Simulation summary

Crystal & Symmetry & System & Method & Remark & Result & lab value \\
\hline
Ba$_{2}$La$_{2}$CoTe$_{2}$O$_{12}$ & R$\bar{3}$, #148 & neutral interstitial fluorine (F$_{\mathrm{i}}$), 38-atom host supercell & DFT (PBEsol) & - & calculated E$_{LUMO}$ − E$_{HOMO}$ 0.000 eV & - \\
ScBiO$_{3}$ (100) surface & Pnma, #62 & film thickness 8.8 Å & SOGGA & - & conduction band minimum below the vacuum level 3.28 eV & - \\
MgZn$_{5}$SSe$_{5}$ & Pm, #6 & neutral selenium vacancy (VSe) (site 2 of 5), 24-atom supercell, elemental reference states & DFT-LDA & doubtful: it includes the strain energy of another functional's geometry & E$_{form}$ 4.10 eV & - \\
ZrMoN2 & R-3 & neutral Mo vacancy (site 1 of 2), 48-atom cell, from the pure elements & PET-OMat-S (machine-learned potential) & - & E$_{form}$ 1.02 eV & - \\
Zr2MoCu & P4/mmm & (110) surface, 7.1 Å film & r2SCAN meta-GGA & - & density of electronic states g(E) within roughly 0.2 eV on either side of the Fermi level 1.007 states/eV per atom & - \\
InGeTe3 & P-31m & - & rVV10 & - & softest optical mode frequency at q = 0 (negative if unstable) 19.27 cm-1 & - \\
LiBa$_{2}$CuP$_{2}$ (11$\bar{2}$0) surface & P$\bar{6}$m2, #187 & film thickness 10.7 Å & HISS & - & conduction band minimum below the vacuum level 1.98 eV & - \\
NaLuSe$_{2}$ (11$\bar{2}$0) surface & R$\bar{3}$m, #166 & film thickness 6.0 Å & sX-LDA & - & calculated minimum vertical band gap 1.859 eV & - \\
La$_{9}$In$_{3}$C$_{2}$ & P$\bar{3}$m1, #164 & - & OFR2 & - & density of electronic states g(E) within roughly 0.4 eV on either side of the Fermi level 0.835 states/eV per atom & - \\
CaAgGa$_{4}$ (110) surface & C2/m, #12 & film thickness 5.1 Å & TM & doubtful: it includes the strain energy of another functional's geometry & E$_{surf}$ 0.86 J/m2 & - \\
LaCuO$_{3}$ & R$\bar{3}$c, #167 & arsenic substitutional on copper (AsCu), 12.5% As substitution & r2SCAN+SOC & - & density of electronic states g(E) within roughly 0.4 eV on either side of the Fermi level 0.260 states/eV per atom & - \\
Sc6PtTe2 & P-62m & (10-10) surface, 20.1 Å film & HSE06 hybrid DFT & - & calculated band gap 0.00 eV & - \\
Zr$_{2}$TiN$_{2}$ & C2/m, #12 & - & PET-OMAD-S (machine-learned potential) & - & B$_{0}$ 186 GPa & - \\
tantalum tungsten molybdenum phosphide Ta2WMoP4 & P-6m2 & (11-20) face, 8.1 Å thick & DFT (PBEsol) & - & calculated band gap 0.00 eV & - \\
Cu$_{2}$O (101) surface & P4$_{3}$2$_{1}$2, #96 & film thickness 10.5 Å & HSE06 hybrid DFT & doubtful: the cells may differ in a second way, such as a distortion that only some of them made, so their differences needn't come from the stated change & conduction band minimum below the vacuum level 4.22 eV & Cu2O (cuprite, Pn-3m): electron affinity = 3.1 eV (300 K, approximate) \\
Cu3Au-type PdCu$_{3}$ & - & molybdenum substitutional on palladium (MoPd), 12.5% Mo substitution & r2SCAN meta-GGA & - & density of electronic states g(E) within roughly 0.4 eV on either side of the Fermi level 0.471 states/eV per atom & - \\
ZnIr$_{2}$Sn$_{2}$ & P$\bar{3}$m1, #164 & neutral interstitial carbon (C$_{\mathrm{i}}$), 30-atom supercell, elemental reference states & DFT-LDA & doubtful: it includes the strain energy of another functional's geometry & E$_{form}$ 2.29 eV & - \\
MnSnF$_{6}$ & P$\bar{1}$, #2 & copper substitutional on manganese (CuMn), 1/4 substitution & DFT (PBEsol) & doubtful: the moment doesn't fit the electron count, so bands are partly filled on this k-mesh & net spin magnetisation per cell 4.216 μB; maximum local spin moment 4.198 μB & - \\
InGaS3 & P61 & Cd substituting for In, 1 in 6 & r2SCAN meta-GGA & - & a 6.786 Å; cell length c 18.03 Å; mean distance between the dopant and its 5 nearest neighbours 2.621 Å; volume change per atom 0.122 % & - \\
NiB & I41/amd & (110) surface, 5.2 Å film & MACE-MPA-0 (machine-learned potential) & - & E$_{surf}$ 1.86 J/m2 & - \\
YFePdSi2 & I-4m2 & - & SevenNet-l3i5 (machine-learned potential) & - & B$_{0}$ 128 GPa & - \\
Ni$_{3}$In$_{4}$ (110) surface & C2/m, #12 & film thickness 11.6 Å & HISS & - & workfunction 4.13 eV & - \\
In2AlN2As & Imm2 & - & DFT (PBEsol) & - & S-wave velocity of the polycrystalline material 2.855 km s⁻¹; Debye temperature from elastic wave velocities 368.9 K & - \\
Hf$_{8}$Ni$_{3}$Ge & P422, #89 & - & MACE-MPA-0 (machine-learned potential) & - & atomic volume 18.5 Å³/atom & - \\
LiRuO$_{3}$ & R$\bar{3}$c, #167 & magnesium substitutional on lithium (MgLi), 1/8 substitution & PBEsol+DMFT & - & maximum PM-phase persistent d-shell moment 0.915 μB; maximum short-time (τ = 0) d-shell moment 1.889 μB & - \\
Sc$_{3}$Cu$_{4}$Ge$_{4}$ & C2/m, #12 & zirconium substitutional on scandium (ZrSc) (6-fold site), 1/9 substitution & r2SCAN meta-GGA & - & density of electronic states g(E) within roughly 0.4 eV on either side of the Fermi level 0.233 states/eV per atom & - \\
Ta$_{2}$W (001) surface & I4/mmm, #139 & film thickness 9.8 Å & DFT (PBEsol) & - & workfunction 4.09 eV & - \\
Ag$_{2}$In$_{2}$Sn & P4/mbm, #127 & - & HSE06 hybrid DFT & doubtful & density of electronic states g(E) within roughly 0.2 eV on either side of the Fermi level 0.370 states/eV per atom & - \\
Ga$_{8}$As$_{3}$Sb$_{5}$ & Amm2, #38 & selenium substitutional on antimony (SeSb) (site 3 of 4), 1/10 substitution & optB86b-vdW & doubtful: it includes the strain energy of another functional's geometry & ΔE$_{sub}$ -0.32 eV & - \\
GaAl$_{4}$AsSb$_{4}$ & R3m, #160 & tellurium substitutional on antimony (TeSb) (site 3 of 4), 1/28 substitution & DFT-LDA & doubtful: it includes the strain energy of another functional's geometry & ΔE$_{sub}$ -0.15 eV & - \\
Ni$_{2}$AgAl$_{3}$ & P3m1, #156 & neutral nickel vacancy (VNi) (6-fold site), 24-atom supercell, elemental reference states & SevenNet-l3i5 (machine-learned potential) & - & E$_{form}$ 1.13 eV & - \\
In$_{8}$Te$_{3}$Se$_{4}$S & Pm, #6 & neutral interstitial oxygen (O$_{\mathrm{i}}$), 32-atom supercell, elemental reference states & r2SCAN+D3(BJ)-ATM & - & E$_{form}$ -1.87 eV & - \\